First-principles data

formula  symmetry  theory  remark  result
Ag₃UO₄  I4/mmm  LDA+U  doubtful  D(E) averaged from about 0.2 eV below to about 0.2 eV above EF 0.079 states/eV per atom; spin polarization P close to the Fermi level 1.22 %
CaLaYAg  P4mm  WC  doubtful: it includes the strain energy of another functional's geometry  E_f -0.13 eV/atom
YbIn2Sb2  P-3m1  LDA  -  D(E) averaged from about 0.2 eV below to about 0.2 eV above EF 1.353 states/eV per atom
TiPdSi  F4̄3m  PET-OMAD-S (machine-learned potential)  -  Voigt–Reuss–Hill shear modulus 55.79 GPa; isotropic Young's modulus in the Voigt–Reuss–Hill (VRH) scheme 149.4 GPa; C11 204.9 GPa; C12 129.7 GPa; C44 72.66 GPa; Poisson's ratio (Hill) 0.339
Mg₄S₃O₅  R3  r2SCAN+D3(BJ)-ATM  -  theoretical energy band gap 2.62 eV
Sr3OS2  P-3m1  GGA-PBEsol  -  C13 39.69 GPa; C33 106.6 GPa; C44 46.80 GPa; Poisson's ratio (Hill) 0.262; longitudinal acoustic velocity (polycrystalline average) 5.113 km/s; transverse wave speed cT in a polycrystalline solid 2.903 km/s
Sc4InAl  P-6m2  HSE  -  D(E) averaged from about 0.2 eV below to about 0.2 eV above EF 0.968 states/eV per atom
ScAl4Sb2P3  P1  HSE  doubtful: it includes the strain energy of another functional's geometry  excess enthalpy over a mechanical mixture of I4̄ ScAl₄P₅ and I4̄ ScAl₄Sb₅ 38.95 meV/atom